Calculated properties

We ran r2SCAN on the 13 O atoms (those within 4 Å of the defect) at interstitial H (charge -1; as H on metal; nearest metals Zn at 1.6 Å, Zn at 1.8 Å, Ga at 2.8 Å, Zn at 2.9 Å and Zn at 2.9 Å) in amorphous Ga-Zn oxide (Ga:Zn = 1:1) (remark: not checked against measurements; a learned potential made the glass; usually not the lowest form at this charge; without the cell's charged background, about 0.2 eV higher per unit of positive charge) and found that its mean O 1s ΔBE (initial state, same atoms, defective minus defect-free) is -0.25 eV.
We ran rev-vdW-DF2 on the band of the antisymmetric N-C stretch of CH3 bonded to N (mixed with the rock of CH3 bonded to N; the higher in wavenumber of 2 such; one mode per cell) at the reacting site before the step NMe2* + H* → HNMe2 (earlier: HNMe2 dissociates at a bond to H) on clean Rh(111) (in-plane cell area of 1.0 nm²) (remark: such values missed their lab check in r2SCAN+rVV10) and found that its harmonic frequency is 1106 cm-1.
We ran harmonic transition-state theory on r2SCAN+rVV10//rev-vdW-DF2 on the reaction Ru(PhEt)* + O* → Ru(cyclo[C(CH2CH2)CHCHCHCHCH])* + OH* on Ru(10-15) (PhEt: ethylbenzene) (remark: the same calculation in rev-vdW-DF2 missed its lab check on barriers; an adsorbate's ring lies on the surface, and has nearly left its metal) and found that its 200 °C forward rate constant per site at unit coverages, log10(k/s⁻¹) is -7.0, its 300 °C forward rate constant per site at unit coverages, log10(k/s⁻¹) is -3.6 and its 400 °C forward rate constant per site at unit coverages, log10(k/s⁻¹) is -1.2.
We ran r2SCAN on magnesium aluminate (MgAl₂O₄) [#227] (spinel lattice, stretched along [110], with transverse and shear stresses relaxed) (remark: past the first instability in r2SCAN) and found that its Mg-O bond length (most elongated bond of this type) under a tensile strain of 17.5% is 2.114 Å, its Mg-O bond length (most elongated bond of this type) under a tensile strain of 20% is 2.160 Å, its Mg-O bond length (most elongated bond of this type) under a tensile strain of 22.5% is 2.214 Å, its Mg-O bond length (most elongated bond of this type) under a tensile strain of 25% is 2.269 Å, its Mg-O bond length (most elongated bond of this type) under a tensile strain of 27.5% is 2.327 Å and its Mg-O bond length (most elongated bond of this type) under a tensile strain of 30% is 2.386 Å.
When the ligand dissociation Al(CH₃CH(CH₂)CH₃)2Cl(ad) → Al(CH₃CH(CH₂)CH₃)Cl(ad) + CH₃CH(CH₂)CH₃(ad) on Ni₂Al₃(101̄1) (Al-terminated) is calculated with RPBE//rev-vdW-DF2 (remark: this method puts whole depositions too far uphill), the reaction energy E_rxn, non-interacting separate adsorbates is -0.59 eV.
When the reaction CH2CHCH2* → CH2CHCH* + H* on Ni-terminated δ-Ni2Si(100) (axes b < a < c) precovered with 11.5 Si per nm² (1.05 nm² cell) is calculated with harmonic transition-state theory on RPBE//rev-vdW-DF2 (remark: the surface itself rearranges; the layer rearranges into a higher form than its reference, and a lower one may exist; the barrier may be too high, as the path starts above the reactants' lowest state), the log10 kb (s⁻¹ per site, unit coverages) at 300 °C is 3.4.
When a Ge dangling bond (backed by three O) near the interface of nitrided GeO2 on Ge(001) (5.1 Å into the amorphous GeO2 from interface 1, total charge 0, reaction: Ge• + HF → Ge-F + H) is calculated with HSE06 (remark: one path at one site in one model; the released atom ends up bonded, not free; an end point may not be fully relaxed; not checked against measurements), the initial-state energy on the reaction path, measured from the bare neutral dangling bond and isolated HF is -0.20 eV.
We ran PBEsol on HSE06 geometries on a substitutional oxygen impurity at the nitrogen site paired with a substitutional silicon impurity at the boron site in hexagonal boron nitride (expt. lattice, Q = +1, spin state S = 1/2, point symmetry ≈ Cs) and found that its total net spin on boron atoms is 0.10 electrons, its total net spin on nitrogen atoms is 0.28 electrons, its total net spin on oxygen atoms is 0.07 electrons and its total net spin on silicon atoms is 0.55 electrons.
We ran rev-vdW-DF2 on the band of the In-O stretch of OH bonded to Ga and In (mixed with the skeletal bend at OH bonded to Ga and In; skeletal bend at Mo bonded to Cl and four O; one mode per cell) at the reacting site before the step O-MoO2Cl* + H2O → O-MoO2(OH)* + HCl (earlier: MoO2Cl2 binds at O-H and loses Cl as HCl) on amorphous InGaZnO₄ slab bearing 6.9 OH per square nanometer of surface (in-plane cell area of 1.2 nm²) (remark: such values missed their lab check in r2SCAN+rVV10; one small patch, and a learned potential made the glass; less sure, as it couples to atoms that were held) and found that its harmonic frequency is 395 cm-1.
When SiH₂I₂* → SiHI₂* + H* on the Si-terminated NiSi₂(111) surface with 5.2 CH₂CHCH₂/nm² preadsorbed (in-plane cell area 1.15 nm²) is calculated with r2SCAN+rVV10//rev-vdW-DF2 (remark: the same calculation in rev-vdW-DF2 missed its lab check on clean surfaces' barriers; the layer has a lower arrangement that the search missed; the surface itself rearranges; the search may have missed a lower arrangement of the layer; the barrier may be too low, as DFT didn't follow the whole path), the ETS relative to the gas-phase reactant is 0.66 eV.
We ran harmonic transition-state theory on rev-vdW-DF2 on MoO₂Br₂* → MoO₂Br* + Br* on H-precovered, Si-terminated tetragonal MoSi₂(112) (7.3 H/nm²) (in-plane cell area 1.24 nm²) (remark: this method missed its lab check on clean surfaces' barriers; the saddle has no imaginary mode on a rigid slab; the surface itself rearranges; the layer rearranges into a higher form than its reference, and a lower one may exist; may be too fast, as any rise to the separated fragments isn't counted) and found that its log10 of the reactive uptake coefficient at 300 °C, excluding site blocking by the layer is 0.0.
When MgCp2 adsorbed on bare GaAs(110) (adsorbed as the whole molecule, 0.74 per square nanometre) is calculated with r2SCAN+rVV10 (remark: partly dissociated, with a bond stretched by over 18%), the minimum Mg-As distance between adsorbate Mg and surface As is 2.60 Å, the minimum C-Ga distance between adsorbate C and surface Ga is 2.18 Å, the largest change in magnesium-carbon bond length on adsorption is 1.382 Å, the maximum change in C–C bond length upon adsorption is -0.037 Å and the largest change in carbon-hydrogen bond length on adsorption is 0.010 Å.